crystal; symmetry; case; method; remark; result; observed
tetragonal O5PV2; I41/amd; -; DFT-PBE; -; heat of formation -2.2 eV per atom; -
cubic CaF3K; Pm-3m; -; DFT (r2SCAN); -; V/N 17 A^3/atom; -
LiPF6; Fm-3m; -; r2SCAN0; -; computed electronic band gap 12.0 eV; -
LaRh3B; Pm-3m; -; DFT (r2SCAN); -; "density 9.86 g/cm^3; energy above the lowest-energy combination of other phases -38 meV atom⁻¹; cohesive energy Ec 6.02 eV per atom; density of states at the Fermi level 0.57 per eV per atom"; -
tetragonal EuLuN2; P4/nmm; -; DFT (r2SCAN); -; bulk modulus K 148 GPa; -
hexagonal BrISc; P63mc; -; r2SCAN+rVV10; the magnetic order is undecided; "maximum local magnetic moment 0.54 μB; saturation magnetisation μ_0M_s 0.00 T; energy of the lowest non-ferromagnetic order relative to the ferromagnetic state -1 meV per magnetic atom"; -
Au2ReBr6; C2/m; -; r2SCAN+rVV10; -; heat of formation -0.2 eV per atom; -
Tl3NbTe4; I-43m; -; r2SCAN with spin-orbit coupling; -; "overall proportion of CBM spin polarization along one axis from r2SCAN 33 %; valley splitting at the valence band maximum (r2SCAN) 0.000 meV"; -
hexagonal KSe; P-62m; -; DFT-PBE; -; V/N 36 A^3/atom; -
tetragonal ClCrF2; P42/mnm; -; r2SCAN+U; -; "maximum local magnetic moment 2.43 μB; saturation magnetisation μ_0M_s 0.00 T; energy of the lowest non-ferromagnetic order relative to the ferromagnetic state -22 meV per magnetic atom"; -
Ta7Ni7B2P5; Amm2; compare: mixture; RPBE; -; "volume calculated with the RPBE functional 12.71 A^3/atom; RPBE enthalpy of formation ΔHf at 0 K -0.670 eV per atom"; -
monoclinic Ga3Hg2InTe8; C2; -; r2SCAN+rVV10; -; magnetic moment 0.0 μ_B/atom; -
orthorhombic Al(OH)2F·2H2O; Imm2; -; r2SCAN+rVV10; -; computed electronic band gap 6.2 eV; -
rhombohedral CoI6Nb; R3; -; r2SCAN+U+rVV10; -; V/N 35 A^3/atom; -
tetragonal Al2HgTe4; I-42m; -; hybrid DFT (HSE06); -; computed electronic band gap 1.8 eV; -
Ti4C3N; Pm-3m; -; DFT (r2SCAN); -; "density 5.04 g/cm^3; energy above the lowest-energy combination of other phases -2 meV atom⁻¹; cohesive energy Ec 7.05 eV per atom; density of states at the Fermi level 0.21 per eV per atom"; -
monoclinic N3PSi; Cc; compare: mixture; LDA against the same mixture; -; LDA energy relative to the mixture of competing phases 11 meV atom⁻¹; -
trigonal HfSSe; P3m1; -; DFT (r2SCAN); -; V/N 25 A^3/atom; -
orthorhombic PS4TlZn; I222; -; hybrid DFT (HSE06); -; computed direct band gap 3.65 eV; -
tetragonal N6OSn3Zn4; I-4m2; -; hybrid DFT (HSE06); -; computed direct band gap 1.26 eV; -
rhombohedral Mn2Mo3O8; R3m; -; r2SCAN+U+rVV10; -; "density 5.69 g/cm^3; energy above the lowest-energy combination of other phases 169 meV atom⁻¹"; Mn2Mo3O8 (P63mc): density 5.85 g/cm³ (X-ray lattice constants)
Cs4FeS2I2; Immm; -; a learned potential, at 300 K with vibrations, on a structure that the potential relaxed and DFT didn't; -; MLIP atomic volume at 300 K with phonon contributions 41.80 A^3/atom; -
tetragonal C2Hf3Rh2; I4/mmm; -; DFT (r2SCAN); -; heat of formation -1.0 eV per atom; -
orthorhombic EuO6SrZr2; Pmn21; -; DFT (r2SCAN); -; heat of formation -3.6 eV per atom; -